Computed values

1. triclinic Ga2AsSb (P1, no. 1): BLYP+D3 computed gap between the highest occupied and lowest unoccupied levels 0.083 eV
2. trigonal lead germanate (P3, no. 143): MACE-MPA-0 (machine-learned potential) formation energy per atom -1.60 eV per atom
3. Au9AgIn2 (P4/mmm): PBEsol electronic density of states near the Fermi level (within about 0.4 eV) 0.317 states/eV per atom
4. monoclinic Ta3W3Mo (Cm, no. 8): PBEsol electronic density of states near the Fermi level (within about 0.4 eV) 0.623 states/eV per atom
5. Cd5S4Se (I-4), (100) surface, 13.9 Å film: LDA computed energy gap 0.65 eV
6. tetragonal CePd2Si2 (I4/mmm, no. 139), (100) surface plane, 8.3 Å slab: PBEsol surface energy σ 1.71 J/m²
7. Na6OTe2 (P-3m1), (10-10) surface, 11.8 Å film: r2SCAN surface energy σ 0.41 J/m²
8. monoclinic Pb4SnSe5 (C2/m, no. 12): HSE06 computed energy gap 0.52 eV